DFT results

## amorphous SiO₂ surface with an OH density of 4.1 nm⁻², reaction [C2F3O2]* + MoCl5 → Cl* + [C2F3O2]MoCl4 at a full inhibitor layer of CF3COOH (bound by CF3COOH + OH* → C2O2F3* + H2O; 3.4 per nm²), in-plane cell area 1.45 nm², pressure of the gas 10 Pa
transition-state theory on r2SCAN+rVV10 results
remark: not checked against measurements; one patch of a glass that a learned potential made; the slab has a lower form; with estimated vibrations
log10 of the net rate per site in s⁻¹ at 250 °C, ignoring competing reactions: -12.7
log10 of the net rate per site in s⁻¹ at 400 °C, ignoring competing reactions: -10.0
log10 of the net rate per site in s⁻¹ at 550 °C, ignoring competing reactions: -8.2

## clean molybdenum (110) surface, reaction Hf(MeCp)2Me(OMe) → Hf(MeCp)2(OMe)* + Me* (Hf(MeCp)2Me(OMe) = methoxo(methyl)bis(methylcyclopentadienyl)hafnium), in-plane cell area 1.12 nm², pressure of the gas 10 Pa
transition-state theory on optB88-vdW//r2SCAN+rVV10 results
remark: r2SCAN+rVV10 missed its lab check on sticking probabilities; crowded by its periodic images; the adsorbed molecule has a nearly broken bond; with estimated vibrations
log10 of the net rate per site in s⁻¹ at 150 °C, ignoring competing reactions: 1.8
log10 of the net rate per site in s⁻¹ at 250 °C, ignoring competing reactions: 3.6
log10 of the net rate per site in s⁻¹ at 350 °C, ignoring competing reactions: 4.0
log10 of the net rate per site in s⁻¹ at 450 °C, ignoring competing reactions: 4.0

## amorphous Al2O3 with 7.2 OH per nm², reaction MoCl5 → MoCl4* + Cl* at a full inhibitor layer of benzenethiol (bound by PhSH + OH* → C6H5S* + H2O; 2.7 per nm²), less one molecule per cell,, 1.11 nm² cell, gas at 10 Pa
transition-state theory on rev-vdW-DF2//r2SCAN+rVV10 results
remark: not checked against measurements; one patch of a glass that a learned potential made; the product can fall back, so it assumes a further step that takes 1 s; the slab has a lower form; with estimated vibrations
log10 of the net rate per site in s⁻¹ at 250 °C, ignoring competing reactions: -5.8
log10 of the net rate per site in s⁻¹ at 400 °C, ignoring competing reactions: -7.6
log10 of the net rate per site in s⁻¹ at 550 °C, ignoring competing reactions: -8.7

## non-crystalline Si₃N₄ with 4.3 surface NH₂ and 4.3 surface NH per square nanometer, reaction HfI4 → HfI3* + I*, in-plane cell area 1.16 nm², pressure of the gas 10 Pa
transition-state theory on HSE06-D3(BJ)//r2SCAN+rVV10 results
remark: r2SCAN+rVV10 missed its lab check on sticking probabilities; includes a surface proton's move; its edge-sharing tetrahedra may be unusually reactive; one patch of a glass that a learned potential made; the product can fall back, so it assumes a further step that takes 1 s; the saddle may be that of another motion; the slab has a lower form; with estimated vibrations
log10 of the net rate per site in s⁻¹ at 150 °C, ignoring competing reactions: -11.1
log10 of the net rate per site in s⁻¹ at 250 °C, ignoring competing reactions: -6.7
log10 of the net rate per site in s⁻¹ at 350 °C, ignoring competing reactions: -3.8
log10 of the net rate per site in s⁻¹ at 450 °C, ignoring competing reactions: -2.1